DFT results

r2SCAN on HSE06 geometries run on monoclinic ZrO2 (space group P21/c), Ta on Zr's site next to a vacancy of O, charge 0, spin 1/2, on the O site with 4 Zr at a mean 2.21 Å, about C1 symmetry, nucleus: Zr with 7 O at 2.05 to 2.27 Å, 3.42 Å from the atom with the most spin (remark: not checked against measurements) finished: quadrupole coupling eQVzz/h of ⁹¹Zr = -23.7 MHz